First-principles data

- BaNi12B6 [R-3m], Si in an interstitial position: DFT (r2SCAN) (remark: with one B atom pushed out of its site) volume change on inserting one Si atom 16.0 Å^3